Computed values

Q: What does PET-OMat-S (machine-learned potential) give for wurtzite InN (P63mc) (at 3 GPa)?
A: The bulk elastic modulus is 135 GPa.
When InN (wurtzite, P63mc) at ambient pressure is measured, the bulk modulus is 126 GPa.

Q: What does r2SCAN give for LuPd3 (Pm-3m)?
A: The bulk elastic modulus is 146 GPa.

Task: estimate the SevenNet-0 (machine-learned potential) result for Hf6TiC7 (R-3m).
Answer: bulk elastic modulus 251 GPa

Q: What does r2SCAN give for Al2RhFe (Fm-3m, no. 225)?
A: The bulk elastic modulus is 204 GPa.

Task: estimate the LDA result for Ti2ScKO6 (Fm-3m, no. 225).
Answer: bulk elastic modulus 210 GPa

Task: estimate the PBE result for RuMnTi2 (P4/mmm, no. 123).
Answer: bulk elastic modulus 190 GPa

Task: estimate the PET-OMAD-S (machine-learned potential) result for CuAl3 (P-3m1).
Answer: bulk elastic modulus 87 GPa

Q: What does PET-OMAD-S (machine-learned potential) give for Ta2WTi (C2/c, no. 15)?
A: The bulk elastic modulus is 178 GPa.

Task: estimate the MACE-MPA-0+D3(BJ) (machine-learned potential) result for YKS2 (R-3m, no. 166) (constrained to the KBiS2 lattice).
Answer: bulk elastic modulus 35 GPa

Q: What does PET-OMat-S+D3(BJ) (machine-learned potential) give for CuPt-ordered GaAlAs2 (R3m)?
A: The bulk elastic modulus is 70 GPa.

Q: What does PET-OMat-S+D3(BJ) (machine-learned potential) give for AlIn3AsSb3 (R3m)?
A: The bulk elastic modulus is 48 GPa.

Q: What does PET-MAD-S 1.6+D3(BJ) (machine-learned potential) give for HgCd3S2Se2 (Pmm2)?
A: The bulk elastic modulus is 56 GPa.